LDA run on hexagonal NbC (P-6m2) finished: formation energy = -0.20 eV/atom; vs expt.: NbC (Fm-3m): formation enthalpy = -140.7 kJ/mol (298 K)
PBEsol run on tetragonal La2FeAlO6 (P4/mmm) finished: formation energy = -2.93 eV/atom
PET-OMat-S (machine-learned potential) run on trigonal ZrWSe2Te2 (P3m1) (remark: doubtful: it includes the strain energy of another functional's geometry) finished: formation energy = -0.57 eV/atom
PBEsol run on monoclinic Pd2GeBi (Cm) (remark: doubtful: it includes the strain energy of another functional's geometry) finished: formation energy = -0.25 eV/atom
PET-MAD-S 1.6 (machine-learned potential) run on monoclinic In4AsN3 (Cm) finished: formation energy = 0.00 eV/atom
SevenNet-0 (machine-learned potential) run on NiCo2PtAl2 (P-4m2) (remark: doubtful: it relaxed to a cell whose proportions differ from the given one's by over 8%) finished: formation energy = -0.08 eV/atom
r2SCAN+rVV10 run on tetragonal Cs2CaH2Cl2 (P4/mmm) finished: formation energy = -1.49 eV/atom
PBE run on orthorhombic HoMn2CAs (Cmcm) finished: formation energy = -0.51 eV/atom